| compound | space group | case | theory | remark | result |
|---|---|---|---|---|---|
| MoTiS2Se2 | P3m1 | point defect Br(S) (next to 3 Ti), 1 of 8 replaced | HISS | - | density of states within about 0.4 eV of the Fermi energy 0.191 states/eV per atom |
| Sn5Ge5Si2 | Cm | point defect v(Si)⁰ (site 2 of 2), 36 atoms per supercell | hybrid DFT (HSE06) | doubtful: a label or description may not fit the structure that was computed | density of states within about 0.4 eV of the Fermi energy 0.155 states/eV per atom |
| Al4Mo2Sc | I4/mmm | - | vdW-DF | - | density of states within about 0.4 eV of the Fermi energy 0.497 states/eV per atom |
| Pd5Nb | C2/m | point defect Pt(Pd) (site 2 of 3), Pt doping level: 20% | DFT (PBEsol) | - | density of states within about 0.4 eV of the Fermi energy 0.798 states/eV per atom |
| HfZrPtTe6 | P3m1 | neutral Te vacancy (site 4 of 6), 36-atom cell | DFT (LDA) | - | density of states within about 0.4 eV of the Fermi energy 0.357 states/eV per atom |
| cubic perovskite SrFeO3 | Pm-3m | Ni substituting for Fe, 1 in 8 | DFT (r2SCAN) | - | density of states within about 0.4 eV of the Fermi energy 0.130 states/eV per atom; degree of spin polarisation around EF 21.93 %; net spin magnetization integrated over the cell 27.7 μB; largest local magnetic moment (spin contribution) 3.212 μB |
| Ca2Pd4SnSi3 | P-4m2 | As substituting for Sn, 1 in 4 | MVS | - | density of states within about 0.4 eV of the Fermi energy 0.440 states/eV per atom |
| RhCa3 | Pnma | - | DFT (LDA) | - | density of states within about 0.4 eV of the Fermi energy 0.552 states/eV per atom |
| NiZrP2 | P4/nmm | B substituting for P (8-fold site), 1 in 16 | DFT (PBEsol) | - | density of states within about 0.4 eV of the Fermi energy 0.588 states/eV per atom |
| In2PdZr | P4/mmm | point defect Sn(In), 1 of 16 replaced | GAM | - | density of states within about 0.4 eV of the Fermi energy 0.453 states/eV per atom |
| L21 InNi2U | - | - | DFT (r2SCAN) | - | density of states within about 0.4 eV of the Fermi energy 1.474 states/eV per atom |
| Nb7TaN4 | P3m1 | point defect O(N) (site 2 of 4), 1 of 16 replaced | SG4 | - | density of states within about 0.4 eV of the Fermi energy 0.459 states/eV per atom |
| Sn5Te7 | P-3m1 | Sb substituting for Sn (site 2 of 3), 1 in 15 | rVV10 | - | density of states within about 0.4 eV of the Fermi energy 0.588 states/eV per atom |
| HgCu2GeSe2Te2 | Fmm2 | point defect Se(Ge)⁰, 32 atoms per supercell | hybrid DFT (HSE06) | - | density of states within about 0.4 eV of the Fermi energy 0.106 states/eV per atom |
| Al9Ni2Sr | P6/mmm | - | rSCAN | - | density of states within about 0.4 eV of the Fermi energy 0.303 states/eV per atom |
| Al9Ru2Y3 | Immm | point defect Ge(Al) (8-fold site), 1 of 18 replaced | DFT (LDA) | - | density of states within about 0.4 eV of the Fermi energy 0.409 states/eV per atom |
| Rh14FeMo | P4/mmm | - | DFT (LDA) | - | density of states within about 0.4 eV of the Fermi energy 1.245 states/eV per atom; degree of spin polarisation around EF 2.88 %; largest local magnetic moment (spin contribution) 2.815 μB |
| AlCuCa | P31m | point defect Zn(Al), 1 of 9 replaced | DFT (r2SCAN) | - | density of states within about 0.4 eV of the Fermi energy 0.506 states/eV per atom |
| AgPd3Ca2As4 | P-4m2 | point defect As(Ca)⁰, 40 atoms per supercell | DFT (PBEsol) | - | density of states within about 0.4 eV of the Fermi energy 0.353 states/eV per atom |
| FeNi3 | P4/nmm | point defect Pd(Ni) (site 1 of 3), Pd doping level: 16.7% | DFT (PBEsol) | - | density of states within about 0.4 eV of the Fermi energy 1.335 states/eV per atom; degree of spin polarisation around EF -48.70 %; net spin magnetization integrated over the cell 8.503 μB; largest local magnetic moment (spin contribution) 2.559 μB |
| Si3C | P-3m1 | point defect As(Si) (next to 1 C), As doping level: 16.7% | GFN1-xTB (tight binding) | doubtful: it relaxed to a cell whose proportions differ from the given one's by over 8% | density of states within about 0.4 eV of the Fermi energy 0.396 states/eV per atom |
| Ta5Si3N | P6_3/mcm | point defect v(Ta)⁰ (17-fold site), 36 atoms per supercell | r2SCAN+SOC | - | density of states within about 0.4 eV of the Fermi energy 0.392 states/eV per atom |
| Pt2Cu3Al4 | P2/m | neutral B interstitial, 36-atom cell | hybrid DFT (HSE06) | - | density of states within about 0.4 eV of the Fermi energy 0.288 states/eV per atom |
| MgSrBa2O | P4/mmm | point defect v(O)⁰, 30 atoms per supercell | DFT (LDA) | - | density of states within about 0.4 eV of the Fermi energy 0.821 states/eV per atom |